Computed values

Compound, Space group, System, Functional, Average outward movement of the atoms coordinating the defect site [Å], Greatest distance moved by any host atom [Å]
Fe3N, P6322, "neutral Fe-on-N antisite, 24-atom cell", DFT-PBEsol, 0.300, 0.365
Si2CGe, Pmm2, "neutral Ge vacancy, 32-atom cell", DFT-PBE, -0.040, 0.500